Computed values

| crystal | space group | system | theory | remark | substitution energy [eV] |
|---|---|---|---|---|---|
| ordered Ge0.4Si0.6 | Imm2, orthorhombic | Sb_Ge (site 2 of 4), substitution level 1/12 | r2SCAN | doubtful | 1.12 |
| indium bismuthide | F-43m, cubic | Pb_In, substitution level 1/16 | PBE | doubtful | 0.40 |
| CdZn3SeSTe2 | Cm, monoclinic | Cl_S, substitution level 1/4 | LDA | doubtful: it includes the strain energy of another functional's geometry | 1.08 |
| ordered SnS1.25Se0.75 | R3m, rhombohedral | Bi_Sn (next to 3 S and 3 Se), substitution level 1/8 | PBEsol | - | 1.01 |